Simulation summary

| formula | symmetry | system | functional | result |
|---|---|---|---|---|
| Pd$_{2}$Ag (101) | I4/mmm | Pd-terminated, with Ag beneath | DFT (r2SCAN) | outer atoms move out from slab middle (Pd) -0.15 Å |
| CaTe2O5 | P21/c | (100) surface, ending in O over Te | DFT (r2SCAN) | outer atoms move out from slab middle (O) -0.16 Å |
| Y3Rh3Ga8 | Immm | (100) surface, ending in Y3Rh3Ga8 over Y3Rh3Ga8 | DFT (r2SCAN) | outer atoms move out from slab middle (Ga) 0.19 Å |
| Sr$_{3}$Ga$_{3}$Ge$_{2}$NbO$_{14}$ (10$\bar{1}$0) | P321 | O-terminated, with Sr beneath | DFT (r2SCAN) | outer atoms move out from slab middle (O) -0.12 Å |
| ZrGe$_{2}$ (zirconium digermanide) | Cmcm | (010) face, Ge-terminated, with Zr beneath | DFT (r2SCAN) | outer atoms move out from slab middle (Ge) -0.14 Å |
| La2W2Si2C | C2/m | (100) surface, ending in half a plane of C over La | DFT (r2SCAN) | outer atoms move out from slab middle (C) -0.52 Å |
| KPrSiS4 | P21 | (10-1) surface, ending in Pr over S | r²SCAN+rVV10 | outer atoms move out from slab middle (Pr) -0.35 Å |
| Mn2SnS4 | Cmmm | (110) surface, ending in half a plane of Mn over 2 S | DFT (r2SCAN) | outer atoms move out from slab middle (Mn) -0.60 Å |
| Rh$_{2}$CuGe (111) | Fm$\bar{3}$m | terminated by half a plane of Ge, with Rh beneath | DFT (r2SCAN) | outer atoms move out from slab middle (Ge) -0.26 Å |
| Ba3Ga2Al3 | P63/mmc | (0001) surface, ending in half a plane of Ba over Ga | DFT (r2SCAN) | outer atoms move out from slab middle (Ba) -0.70 Å |
| Fe$_{3}$Co (110) | P4/mmm | terminated by half a plane of FeCo, with 2 Fe beneath | DFT (r2SCAN) | outer atoms move out from slab middle (Fe) -0.02 Å; outer atoms move out from slab middle (Co) -0.10 Å |
| SrAu2O4 | I41/a | (121) surface, ending in half a plane of Au over O | DFT (r2SCAN) | outer atoms move out from slab middle (Au) -0.71 Å |
| CsCrP$_{2}$O$_{7}$ (100) | P2$_{1}$/c | O-terminated, with O beneath | r²SCAN+U | outer atoms move out from slab middle (O) -0.27 Å |
| Sc2Nb | C2/m | (20-1) surface, ending in Sc over Sc and Nb | DFT (r2SCAN) | outer atoms move out from slab middle (Sc) -0.21 Å |
| Heusler Cu$_{2}$ZrAl (110) | Fm$\bar{3}$m | Cu$_{2}$ZrAl-terminated, with Cu$_{2}$ZrAl beneath | DFT (r2SCAN) | outer atoms move out from slab middle (Cu) -0.05 Å; outer atoms move out from slab middle (Zr) 0.02 Å; outer atoms move out from slab middle (Al) -0.03 Å |
| LiZnPO$_{4}$·H$_{2}$O (010) | Pna2$_{1}$ | LiO$_{2}$H-terminated, with Zn beneath | DFT (r2SCAN) | outer atoms move out from slab middle (H) -0.30 Å; outer atoms move out from slab middle (Li) -0.06 Å |
| Sr3Sc2O6 | I4/mmm | (101) surface, ending in ScO over O | DFT (r2SCAN) | outer atoms move out from slab middle (Sc) -0.16 Å; outer atoms move out from slab middle (O) 0.05 Å |
| Li$_{2}$CuO$_{2}$ (dilithium cuprate) | Immm | (101) face, terminated by half a plane of Cu, with Li beneath | DFT (r2SCAN) | outer atoms move out from slab middle (Cu) -0.59 Å |
| MnAu$_{4}$ (121) | I4/m | MnAu$_{4}$-terminated, with MnAu$_{4}$ beneath | DFT (r2SCAN) | outer atoms move out from slab middle (Au) 0.04 Å; outer atoms move out from slab middle (Mn) -0.08 Å |
| MnNb$_{4}$S$_{8}$ (10$\bar{1}$0) | P6$_{3}$/mmc | terminated by half a plane of Nb, with 2 S beneath | DFT (r2SCAN) | outer atoms move out from slab middle (Nb) -0.25 Å |
| B2 TiFe (111) | - | terminated by half a plane of Fe, with Ti beneath | DFT (r2SCAN) | outer atoms move out from slab middle (Fe) -0.39 Å |
| YPdZn$_{2}$ (010) | Cmcm | Y-terminated, with 2 Zn beneath | DFT (r2SCAN) | outer atoms move out from slab middle (Y) -0.14 Å |
| BaAl$_{2}$Te$_{4}$ (110) | P4/nbm | terminated by half a plane of Ba, with Te beneath | r²SCAN+rVV10 | outer atoms move out from slab middle (Ba) -0.56 Å |
| MnPtSb (100) | F$\bar{4}$3m | terminated by half a plane of Pt, with MnSb beneath | DFT (r2SCAN) | outer atoms move out from slab middle (Pt) -0.45 Å |